{"compound": "isolated neutral C–V atom pair", "system": "lowest-energy electronic solution found, vs. two non-interacting atoms", "method": "scalar-relativistic Hartree-Fock", "remark": "not checked against measurements", "interatomic potential at 0.1 Å [eV]": 10065.4, "interatomic potential at 0.125 Å [eV]": 7058.1, "interatomic potential at 0.15 Å [eV]": 5192.5, "interatomic potential at 0.2 Å [eV]": 3037.3, "interatomic potential at 0.25 Å [eV]": 1894.2, "interatomic potential at 0.3 Å [eV]": 1247.1}
{"compound": "an isolated pair of neutral Kr and Hf atoms", "system": "lowest electronic state found, relative to the separate atoms", "method": "scalar-relativistic ωB97M-V", "remark": "not checked against measurements", "interatomic potential at 0.35 Å [eV]": 8853.6, "interatomic potential at 0.4 Å [eV]": 6039.0, "interatomic potential at 0.45 Å [eV]": 4258.4, "interatomic potential at 0.5 Å [eV]": 3062.7, "interatomic potential at 0.6 Å [eV]": 1606.6, "interatomic potential at 0.7 Å [eV]": 898.9}
{"compound": "isolated neutral Te–Bi atom pair", "system": "lowest-energy electronic solution found, vs. two non-interacting atoms", "method": "scalar-relativistic ωB97M-V", "remark": "not checked against measurements", "interatomic potential at 0.4 Å [eV]": 9208.7, "interatomic potential at 0.45 Å [eV]": 6486.6, "interatomic potential at 0.5 Å [eV]": 4730.9, "interatomic potential at 0.6 Å [eV]": 2671.4, "interatomic potential at 0.7 Å [eV]": 1562.9, "interatomic potential at 0.8 Å [eV]": 959.3}
{"compound": "isolated neutral Se–Xe atom pair", "system": "lowest-energy electronic solution found, vs. two non-interacting atoms", "method": "scalar-relativistic r²SCAN", "remark": "not checked against measurements", "interatomic potential at 0.3 Å [eV]": 10737.4, "interatomic potential at 0.35 Å [eV]": 7314.5, "interatomic potential at 0.4 Å [eV]": 5090.3, "interatomic potential at 0.45 Å [eV]": 3591.6, "interatomic potential at 0.5 Å [eV]": 2622.9, "interatomic potential at 0.6 Å [eV]": 1505.4}
{"compound": "an isolated pair of neutral Ti and Os atoms", "system": "lowest electronic state found, relative to the separate atoms", "method": "scalar-relativistic r²SCAN", "remark": "not checked against measurements", "interatomic potential at 0.3 Å [eV]": 9368.7, "interatomic potential at 0.35 Å [eV]": 6261.0, "interatomic potential at 0.4 Å [eV]": 4279.3, "interatomic potential at 0.45 Å [eV]": 2993.6, "interatomic potential at 0.5 Å [eV]": 2149.9, "interatomic potential at 0.6 Å [eV]": 1177.6}
{"compound": "an isolated pair of neutral Rb and Bi atoms", "system": "lowest electronic state found, relative to the separate atoms", "method": "scalar-relativistic PBE0", "remark": "not checked against measurements; lacks spin-orbit coupling, which matters here", "interatomic potential at 1.1 Å [eV]": 191.2, "interatomic potential at 1.2 Å [eV]": 129.8, "interatomic potential at 1.3 Å [eV]": 89.54, "interatomic potential at 1.4 Å [eV]": 62.33, "interatomic potential at 1.5 Å [eV]": 43.59, "interatomic potential at 1.6 Å [eV]": 30.56}
{"compound": "isolated neutral Cs–Pb atom pair", "system": "lowest-energy electronic solution found, vs. two non-interacting atoms", "method": "scalar-relativistic LDA", "remark": "not checked against measurements", "interatomic potential at 0.9 Å [eV]": 607.8, "interatomic potential at 1 Å [eV]": 387.6, "interatomic potential at 1.1 Å [eV]": 252.0}
{"compound": "an isolated pair of neutral He and Al atoms", "system": "lowest electronic state found, relative to the separate atoms", "method": "scalar-relativistic ωB97M-V", "remark": "not checked against measurements", "interatomic potential at 0.25 Å [eV]": 430.2, "interatomic potential at 0.3 Å [eV]": 302.1, "interatomic potential at 0.35 Å [eV]": 224.9, "interatomic potential at 0.4 Å [eV]": 174.0, "interatomic potential at 0.45 Å [eV]": 136.7, "interatomic potential at 0.5 Å [eV]": 107.6}